Calculated properties

According to r2SCAN, Zr2Rh (Fddd) has a theoretical band gap of 0.00 eV. When Zr2Rh (CuAl2 type) is measured, the band gap is 0 eV (a metal, no gap).
At the HSE06 level, AgSnSeI (P3m1) shows a theoretical band gap of 1.49 eV.